With r2SCAN+rVV10, we obtain for Zn4Se3Cl2 in P21 a magnetic moment of 0.00 μ_B/atom.
With r2SCAN+rVV10, we obtain for K₄NiPtC₄ in No. 164 a B_0 of 43 GPa.
Calculations on BaIr₂Be₂ in No. 139 with a learned potential, on a structure that the potential relaxed and DFT didn't yield a mean atomic volume of the structure optimised with a machine-learned potential and not with DFT of 18.68 Å³/atom, a MLFF formation energy E_form of the MLFF-optimised structure without DFT re-optimisation of -0.336 eV per atom and a ΔE_MLIP vs. competing phases (MLIP-relaxed, not DFT-relaxed) of 120 meV per atom.
Calculations on Li2In in Cmcm with r2SCAN yield a minimum anti-site pair energy of 0.60 eV.